compound, symmetry, theory, result
Ca2Mg3Pt2Sn intermetallic, Cm, DFT-r2SCAN, minimum magnesium–platinum bond distance d_min 2.73 Å; minimum platinum–tin bond distance d_min 2.78 Å; minimum calcium–platinum bond distance d_min 2.95 Å
Cs2LiAsS4, Cmc21, r2SCAN+rVV10, electron effective mass along a 0.37 m_e; m_e* along c 5.3 m_e; conduction-band effective mass along b 17 m_e